First-principles data

Formula; Symmetry; System; Functional; Remark; Result; measured
intermetallic W4Rh; No. 87; -; LDA; -; density of states within about 0.2 eV of the Fermi level 1.042 states/eV per atom; -
intermetallic NiCo4Pd; No. 10; -; PBEsol; -; "longitudinal speed of sound in a polycrystal 6.203 km/s; transverse speed of sound in a polycrystal 3.369 km/s; elastic Debye temperature 500.1 K"; -
LuRuZn2; I4/mmm; -; PBEsol; -; bulk modulus 130 GPa; -
Cs5AgCl4; I4/mmm; +0.8% uniaxial strain along [001]; r2SCAN; -; volume 45.1 Å³ per atom; -
intermetallic ZrFe4Co; No. 160; -; MACE-MPA-0 (machine-learned potential); -; formation energy -0.12 eV per atom; -
ordered Ba0.25Sr0.5Ca0.25S; No. 10; -; PET-MAD-S 1.6+D3(BJ) (machine-learned potential); -; "lowest optical phonon at the zone centre (negative if imaginary) 82.13 cm⁻¹; mean lattice thermal conductivity at 300 K 5.337 W/(m K); mean lattice thermal conductivity at 300 K with a single isotope of each element 5.374 W/(m K)"; -
R-Nb2O5; -; -2% uniaxial strain along [001]; r2SCAN; -; "lattice constant a 12.97 Å; lattice constant b 3.829 Å; lattice constant c 3.903 Å; density 4.555 g/cm³; mean distance to the nearest neighbour 1.862 Å; shortest distance from Nb to its first shell of neighbours 1.788 Å"; unstrained Nb2O5 (phase not stated): density = 4.55 g/cm³
ordered Sc0.5In0.5N; No. 166; -; revTPSS; -; hole mass (harmonic mean over directions) 0.404 m_e; -
lithium cadmium iodide Li2CdI4; No. 111; -; PBEsol; -; volume 35.4 Å³ per atom; -
9R perovskite BaSiO3; -; +1.2% biaxial strain in the (11-20) plane; HSE12+SOC; -; calculated smallest direct gap 5.962 eV; -
CsRbHgGeSe4; No. 23; -; r2SCAN; -; "hole mass (harmonic mean over directions) 0.719 m_e; highest zone-centre vibration of the computed cell 267.6 cm⁻¹; energy of mixing from Rb2HgGeSe4 and Cs2HgGeSe4 in the I-42m structure 2.351 meV/atom"; -
CsTiO6Cl; No. 149; +2.4% biaxial strain in the (0001) plane, other dimensions held; PBEsol; -; calculated smallest direct gap 1.169 eV; -
Ba4Li3AgP4; Imm2; -; PBEsol; doubtful; "mean electronic relative permittivity 9.776; long-wavelength refractive index (mean over directions) 3.127"; -
ordered Ba0.75Sr0.25GaSi; No. 187; -2.25% uniaxial strain along [0001], other dimensions held; PBEsol; without LO-TO splitting; highest zone-center phonon 357 cm⁻¹; -
calcium gold germanide CaAu2Ge2; No. 139; on the lattice of CaPd2Ge2; r2SCAN+SOC; -; calculated band gap 0.00 eV; -
cesium strontium magnesium sulfide Cs2SrMg2S4; No. 12; -; LDA; -; electron effective mass 0.28 electron masses; -
Al2W5; R-3m; -; PET-OMAD-S (machine-learned potential); -; formation energy 0.10 eV per atom; -
intermetallic TaRu3RhAl3; No. 38; -; OFR2; -; volume 13.8 Å³ per atom; -
intermetallic Na4BaBi2; No. 166; -; WC; doubtful: the gap is so narrow that the bands may be crossed or inverted; calculated band gap 0.11 eV; -
Pt3Se2S6; No. 1; -; MACE-MPA-0 (machine-learned potential); doubtful: the cell and its end members may not have kept one structure; energy of mixing from Pt3Se8 and Pt3S8 in the R-3 structure 22.21 meV/atom; -
scandium bismuth oxide ScBiO3; No. 9; +3% biaxial strain in the (100) plane; r2SCAN; -; calculated smallest direct gap 3.562 eV; -
CuGeF6; No. 2; -; SevenNet-0 (machine-learned potential); -; volume 12.7 Å³ per atom; -
manganese gold nitride Mn3AuN; No. 221; -; r2SCAN; not the ground state; magnetic moment 2.20 μB per atom; -
LaAlSeS; No. 6; -; r2SCAN; -; volume 23.3 Å³ per atom; -
ordered In0.5Al0.25Ga0.25Se; No. 1; -; PBEsol; -; "density 5.174 g/cm³; mean distance to the nearest neighbour 2.566 Å; lattice constant a 6.165 Å; lattice constant b 6.279 Å; lattice constant c 6.839 Å; mean distance from Al to its 4 nearest neighbours 2.413 Å"; -
intermetallic Pt2Cu5Ag; No. 139; -; EAM (force field); -; elastic Debye temperature 252.0 K; -
RbLi2BiBr3Cl3; No. 1; -1% biaxial strain in the (100) plane; PBEsol; -; volume 31.0 Å³ per atom; -
hafnium nitride Hf4N3; No. 139; -; HSE06; doubtful: it includes the strain energy of another functional's geometry; formation energy -1.52 eV per atom; -
RbK2ReO4; I-4; -1.6% biaxial strain in the (001) plane; PBEsol; -; lowest optical phonon at the zone centre (negative if imaginary) 67.87 cm⁻¹; -
intermetallic MoAgPt; No. 107; -; OFR2; -; "density of states within about 0.2 eV of the Fermi level 0.557 states/eV per atom; mean Fermi velocity 5.428 10⁵ m/s"; -
ScInAl2N4; R3m; +1.5% biaxial strain in the (0001) plane; B3LYP; -; calculated band gap 3.15 eV; -
lithium calcium scandium fluoride LiCaScF6; No. 174; -; HSE06; -; formation energy -3.81 eV per atom; -